TlICl (space group P21/c) by r2SCAN+rVV10 => density 5.60 g/cm³, cohesive energy 2.50 eV/atom
2H-AlCuO2 by DFT (r2SCAN) => density 5.14 g/cm³, energy above competing phases -30 meV/atom, cohesive energy 5.58 eV/atom; vs experiment: AlCuO2 (delafossite, R-3m): density = 5.06 g/cm³
Sr3Pb (space group I-42m) by r2SCAN+rVV10 => density 4.53 g/cm³, cohesive energy 2.69 eV/atom
AgNa3S2 (space group Ibam) by r2SCAN+rVV10 => density 2.94 g/cm³, energy above competing phases -6 meV/atom, cohesive energy 3.13 eV/atom
Au2BaSb2 (space group I4/mmm) by DFT (r2SCAN) => density 9.52 g/cm³, energy above competing phases 86 meV/atom, cohesive energy 3.38 eV/atom, states at Fermi level 0.39 per eV per atom
Lu3B2N2 (space group R-3m) by DFT (r2SCAN) => density 11.05 g/cm³, energy above competing phases 44 meV/atom, cohesive energy 6.46 eV/atom, states at Fermi level 0.14 per eV per atom
CaCuBO3 (space group P21/m) by r2SCAN+rVV10 => density 3.91 g/cm³, energy above competing phases 17 meV/atom, cohesive energy 5.98 eV/atom
Cd3HgTe2Se2 (space group C2/m) by DFT (r2SCAN) => density 6.34 g/cm³, energy above competing phases 132 meV/atom, cohesive energy 2.10 eV/atom
AlCuK2F6 (space group I4/mmm) by DFT (r2SCAN) => density 3.50 g/cm³, cohesive energy 4.48 eV/atom
cubic perovskite BaMoO3 (space group Pm-3m) by DFT (r2SCAN) => density 7.01 g/cm³, energy above competing phases -24 meV/atom, cohesive energy 5.88 eV/atom, states at Fermi level 0.31 per eV per atom; vs experiment: density = 7.08 g/cm³ (cubic perovskite, theoretical density)
Pb8In4Hg4La (space group I4/m) by DFT (r2SCAN) => density 10.41 g/cm³, cohesive energy 2.29 eV/atom, states at Fermi level 0.482 per eV per atom
InCrO3 (space group R3c) by r2SCAN+U => density 6.48 g/cm³, energy above competing phases 43 meV/atom
NaTiO4B (space group Pnma) by DFT (r2SCAN) => density 3.16 g/cm³, energy above competing phases 42 meV/atom, cohesive energy 6.12 eV/atom
LiPO3 (space group Cc) by r2SCAN+rVV10 => density 2.11 g/cm³, cohesive energy 5.20 eV/atom; vs experiment: LiPO3 (monoclinic, P2/c): density = 2.461 g/cm³
PbTa2O6 (space group P-31m) by r2SCAN+rVV10 => density 8.57 g/cm³, energy above competing phases 44 meV/atom, cohesive energy 6.86 eV/atom
PdLaGe2 (space group Cmcm) by DFT (r2SCAN) => density 7.66 g/cm³, energy above competing phases -5 meV/atom, cohesive energy 4.83 eV/atom, states at Fermi level 0.33 per eV per atom